First-principles data

- ordered TiTe₁.₅S₁.₅ (Pm): r²SCAN+rVV10 shear modulus G 19 GPa, elastic modulus 49 GPa
- B₂Ni₃Zn (C2/m): r2SCAN meta-GGA shear modulus G 94 GPa, elastic modulus 247 GPa
- Al₃NbO₁₄Si₂Sr₃ (P321): r2SCAN meta-GGA shear modulus G 56 GPa, elastic modulus 143 GPa
- TiFe (Pm-3m): r2SCAN meta-GGA shear modulus G 117 GPa, elastic modulus 295 GPa
- Hg₂Mg₃Ni₂ (Cmmm): r²SCAN+rVV10 shear modulus G 22 GPa, elastic modulus 58 GPa
- GeSc₄Te₃ (C2/m): r2SCAN meta-GGA shear modulus G 42 GPa, elastic modulus 104 GPa
- Al₂AuY (Cmcm): r2SCAN meta-GGA shear modulus G 64 GPa, elastic modulus 159 GPa
- RuP (ruthenium monophosphide) (Pnma): r2SCAN meta-GGA shear modulus G 101 GPa, elastic modulus 261 GPa
- bixbyite-type promethia: r²SCAN+rVV10 shear modulus G 55 GPa, elastic modulus 145 GPa
- Al₃C₄Hf₂ (P6₃/mmc): r2SCAN meta-GGA shear modulus G 169 GPa, elastic modulus 398 GPa
- Sc2Pd5Ag (Pbam): r2SCAN meta-GGA shear modulus G 71 GPa, elastic modulus 184 GPa
- MoNi₃ (Pmmn): DFT (PBEsol) shear modulus G 102 GPa, elastic modulus 270 GPa
- TiSi2-type titanium digermanide: r2SCAN meta-GGA shear modulus G 92 GPa, elastic modulus 220 GPa
- Ba₂O₆SrW (C2/m): r2SCAN meta-GGA shear modulus G 38 GPa, elastic modulus 102 GPa
- Cr₂F₅ (dichromium pentafluoride) (C2/c): r²SCAN+U+rVV10 shear modulus G 34 GPa, elastic modulus 84 GPa
- HoAsO₄ (holmium(III) arsenate) (I4₁/a): r²SCAN+rVV10 shear modulus G 84 GPa, elastic modulus 218 GPa